First-principles data

Calculations on ordered Cs0.5Rb0.5CdF3 [Fm-3m, cubic] with RPBE (remark: doubtful) yield a harmonic mean of the directional hole effective masses of 1.010 m_0. Calculations on TiCaO2S [P4/mmm, tetragonal] with GGA-PBEsol yield a harmonic mean of the directional hole effective masses of 1.426 m_0. With GGA-PBEsol, we obtain for ordered Si0.5Ge2.5N4 [I-4, tetragonal] (under biaxial strain of +1.5% in the (001) plane) (remark: doubtful) a harmonic mean of the directional hole effective masses of 1.441 m_0 and a ΔE vs. the undeformed cell of 3.628 meV per atom. Calculations on Sr3HfTi2O9 [Cmmm] (+2% biaxial strain in the (001) plane) with mBJ yield a harmonic mean of the directional hole effective masses of 1.605 m_0. Calculations on Ti2PbSrO6 [P4/mmm, tetragonal] (under biaxial strain of +1% in the (001) plane) with r²SCAN (remark: doubtful) yield a harmonic mean of the directional hole effective masses of 1.629 m_0. Calculations on TiSnPb2O6 [Imm2, orthorhombic] with PBEsol+U yield a harmonic mean of the directional hole effective masses of 0.697 m_0. With r²SCAN, we obtain for Na2K2H4SeS3 [Cm, monoclinic] a harmonic mean of the directional hole effective masses of 0.959 m_0. Calculations on CuAlAsCl [R3m] (+1.2% biaxial strain in the (0001) plane) with PBEsol+U yield a harmonic mean of the directional hole effective masses of 0.292 m_0, a ΔE vs. the undeformed cell of 2.172 meV per atom and an average in-plane stress (tensile positive) of 1.399 GPa. Calculations on Sn2CdO3 [C2/m, monoclinic] ([010] axis strained uniaxially by +2.4%) with r2SCAN+D3(BJ)-ATM yield a harmonic mean of the directional hole effective masses of 1.259 m_0, a ΔE vs. the undeformed cell of 4.733 meV per atom and a σ (uniaxial, tension positive) of 3.591 GPa. With LAK, we obtain for CaH12O6Br2 [P321, trigonal] (+1% axial strain along [0001] at fixed cross-section) (remark: doubtful) a harmonic mean of the directional hole effective masses of 1.382 m_0. With vdW-DF-cx, we obtain for LaBiAl2O6 [P42/mcm] a harmonic mean of the directional hole effective masses of 1.176 m_0 and an energy per atom referenced to the I-42m atomic arrangement of 2.191 meV per atom. Calculations on Al2GaSb3 [Imm2, orthorhombic] with AM05 yield a harmonic mean of the directional hole effective masses of 0.115 m_0. Calculations on Ti2N2O [Cmc21, orthorhombic] with RPBE (remark: doubtful) yield a harmonic mean of the directional hole effective masses of 1.875 m_0. Calculations on Ga5P3As2 [Imm2] with r²SCAN yield a harmonic mean of the directional hole effective masses of 0.195 m_0. With GGA-PBE, we obtain for MgCdSn2O6 [R3] a harmonic mean of the directional hole effective masses of 2.196 m_0. With GGA-PBE, we obtain for gallium antimonate [P3121, trigonal] (remark: doubtful) a harmonic mean of the directional hole effective masses of 6.295 m_0.